According to PBEsol ΔSCF on r²SCAN+rVV10 geometries, a surface Si atom (bonded to H and 2 Si, and to F of the adsorbate; 0.1 Å above the adsorbate-free surface's top heavy atom; one of 2 alike) beside reacted XeF2 (split into Xe (with no bond to the surface) and 2 × F (on Si)) on dimerized Si(100) (2×1) with a monolayer of H, one on each dimer atom (at a coverage of 0.85/nm²) (remark: its lab check passed, but had no case like this; other products may be lower) has a binding energy E$_b$ of the silicon 2p3/2 level with respect to the vacuum level of the surface without adsorbates (calibrated to one measured line) of 105.20 eV and a Si 2p3/2 binding energy shift relative to the substrate peak of 1.20 eV.
According to PBEsol ΔSCF on r²SCAN+rVV10 geometries, a surface Si atom (bonded to 3 O, and to O of the adsorbate; 1.3 Å below the adsorbate-free surface's top heavy atom) beside reacted benzaldehyde (inserted into a surface Si-O bond) on OH-terminated amorphous SiO$_2$ (4.1 OH nm⁻²) (at a coverage of 0.69/nm²) (remark: its lab check passed, but had no case like this; one small patch, and a learned potential made the glass; the surface is metastable, as it has a lower form; other products may be lower) has a binding energy E$_b$ of the silicon 2p3/2 level with respect to the vacuum level of the surface without adsorbates (calibrated to one measured line) of 108.70 eV and a Si 2p3/2 binding energy shift relative to the substrate peak of 0.11 eV.